Calculations on AgIrSr2C (P4/mmm) with DFT (PBEsol) yield a lowest optical phonon frequency at Γ (imaginary shown as negative) of 15.92 cm^-1.
When unstrained AlAs (sphalerite, F-43m) is measured, the thermal conductivity is 84 W/(m K) (300 K). Calculations on B3 AlAs (-0.75% biaxial strain in the (110) plane) with r2SCAN meta-GGA yield a lowest optical phonon frequency at Γ (imaginary shown as negative) of 360.5 cm^-1, an average κL at room temperature of 102.4 W/m-K and an average κL at room temperature (isotopically pure) of 102.4 W/m-K.